{"formula": "HfZr4Zn", "sg": "P4/mmm, no. 123", "xc": "DFT-PBEsol", "lowest optical-branch frequency at the BZ center (negative for an imaginary mode) [cm-1]": 51.77, "phonon resistivity ρph perpendicular to c at T = 300 K [micro-ohm cm]": 53.57, "e-ph resistivity at 300 K (I ∥ c) [micro-ohm cm]": 121.9, "λe-ph": 0.868, "electron mean free path (EMFP) at 300 K [nm]": 1.949}
{"formula": "InMnGaF6", "sg": "P312, no. 149", "case": "ε_biax = +3% in the (0001) plane, all other strains zero", "xc": "PET-OMat-S (machine-learned potential)", "lowest optical-branch frequency at the BZ center (negative for an imaginary mode) [cm-1]": 42.12}
{"formula": "MgCd3Te4", "sg": "Pmm2, no. 25", "case": "applied [001]–[010] shear of +3.6%", "xc": "PET-OMat-S (machine-learned potential)", "lowest optical-branch frequency at the BZ center (negative for an imaginary mode) [cm-1]": 33.20}
{"formula": "TiRuRhSn", "sg": "F-43m, no. 216", "xc": "DFT-PBEsol", "lowest optical-branch frequency at the BZ center (negative for an imaginary mode) [cm-1]": 127.4}
{"formula": "RbGaH4", "sg": "F-43m, no. 216", "case": "lattice fixed to that of CsGaH4", "xc": "GAM", "lowest optical-branch frequency at the BZ center (negative for an imaginary mode) [cm-1]": -209.6, "average ε∞": 2.358, "directionally averaged long-wavelength refractive index": 1.536, "double refraction (ne − no)": 0.000}
{"formula": "InAsS", "sg": "P2_1/m, no. 11", "case": "+2.4% [100] uniaxial strain", "xc": "BEEF-vdW", "lowest optical-branch frequency at the BZ center (negative for an imaginary mode) [cm-1]": 46.62}
{"formula": "magnesium oxide (MgO)", "sg": "P4_2/mnm, no. 136", "case": "-1.5% [110] uniaxial strain", "xc": "DFT-r2SCAN", "remark": "doubtful: differences from other cells or methods may come from unequal k-meshes, smearings or other settings", "lowest optical-branch frequency at the BZ center (negative for an imaginary mode) [cm-1]": 110.2}
{"formula": "InAl3P3As", "sg": "Pmm2, no. 25", "case": "(001)-plane biaxial strain: -0.75%", "xc": "DFT-PBEsol", "lowest optical-branch frequency at the BZ center (negative for an imaginary mode) [cm-1]": 69.04, "average ε∞": 9.170, "directionally averaged long-wavelength refractive index": 3.028}
{"formula": "PtAl7", "sg": "C2/m", "xc": "PET-OMat-S (machine-learned potential)", "lowest optical-branch frequency at the BZ center (negative for an imaginary mode) [cm-1]": 62.04}
{"formula": "Ti2Te", "sg": "P6_3/mmc, no. 194", "xc": "HISS+SOC", "lowest optical-branch frequency at the BZ center (negative for an imaginary mode) [cm-1]": 82.08}
{"formula": "gallium(II) sulfide (GaS)", "sg": "Fmm2, no. 42", "xc": "rVV10", "lowest optical-branch frequency at the BZ center (negative for an imaginary mode) [cm-1]": 66.70}
{"formula": "CdI2-type titanium ditelluride", "case": "lattice fixed to that of TaTe2", "xc": "rVV10", "lowest optical-branch frequency at the BZ center (negative for an imaginary mode) [cm-1]": 92.50}
{"formula": "AgTlTe", "sg": "Pnma, no. 62", "xc": "DFT-r2SCAN", "lowest optical-branch frequency at the BZ center (negative for an imaginary mode) [cm-1]": 21.61}
{"formula": "Ag2ZnSiO4", "sg": "Pc, no. 7", "case": "+1% strain along the [001] axis, no transverse cell relaxation", "xc": "PET-MAD-S 1.6 (machine-learned potential)", "lowest optical-branch frequency at the BZ center (negative for an imaginary mode) [cm-1]": 41.83}
{"formula": "ScAuAg", "sg": "I4mm, no. 107", "case": "+2% strain along the [110] axis, no transverse cell relaxation", "xc": "DFT-r2SCAN", "lowest optical-branch frequency at the BZ center (negative for an imaginary mode) [cm-1]": 95.89}
{"formula": "InGa3PBi3", "sg": "Pmm2", "xc": "DFT-PBEsol", "lowest optical-branch frequency at the BZ center (negative for an imaginary mode) [cm-1]": 17.92}
{"formula": "BaCaAu2Bi2", "sg": "P-3m1, no. 164", "case": "lattice fixed to that of BaCaAu2Sb2", "xc": "PET-MAD-S 1.6 (machine-learned potential)", "lowest optical-branch frequency at the BZ center (negative for an imaginary mode) [cm-1]": 41.50}
{"formula": "Ba2AgAuAs2", "sg": "P-6m2", "xc": "SevenNet-0 (machine-learned potential)", "lowest optical-branch frequency at the BZ center (negative for an imaginary mode) [cm-1]": 44.36}
{"formula": "AuPbCl3", "sg": "Pm", "case": "on the lattice of AgPbCl3", "xc": "DFT-r2SCAN", "lowest optical-branch frequency at the BZ center (negative for an imaginary mode) [cm-1]": 44.66, "average ε∞": 3.512, "directionally averaged long-wavelength refractive index": 1.874}
{"formula": "chalcopyrite magnesium silicon nitride", "xc": "DFT-PBEsol", "lowest optical-branch frequency at the BZ center (negative for an imaginary mode) [cm-1]": 292.0, "mean κ_lat (T = 300 K) [W/(m K)]": 58.84, "lattice contribution to the thermal conductivity normal to the c axis at 300 K [W/(m K)]": 61.06, "κph ∥ c at 300 K [W/(m K)]": 54.39, "isotropic average of the lattice thermal conductivity tensor at 300 K in the absence of isotopic disorder [W/(m K)]": 62.44, "observed": "MgSiN2 (Pna21): thermal conductivity = 21.9 W/(m K) (ceramic), thermal conductivity = 23 W/(m K) (ceramic, 300 K)"}
{"formula": "CuZnGe", "sg": "F-43m, no. 216", "case": "lattice fixed to that of AuZnGe", "xc": "DFT-HSE06", "lowest optical-branch frequency at the BZ center (negative for an imaginary mode) [cm-1]": 84.46}
{"formula": "A15 V3Ga", "sg": "Pm-3n", "xc": "HISS", "lowest optical-branch frequency at the BZ center (negative for an imaginary mode) [cm-1]": -288.6}
{"formula": "BaSeBr", "sg": "Immm, no. 71", "case": "-4.5% strain along the [010] axis, no transverse cell relaxation", "xc": "DFT-PBEsol", "lowest optical-branch frequency at the BZ center (negative for an imaginary mode) [cm-1]": 35.60, "average ε∞": 4.306, "directionally averaged long-wavelength refractive index": 2.075}
{"formula": "B19 VPt", "sg": "Pmma", "case": "+3% uniaxial strain along [001]", "xc": "PET-OMAD-S (machine-learned potential)", "lowest optical-branch frequency at the BZ center (negative for an imaginary mode) [cm-1]": 88.88}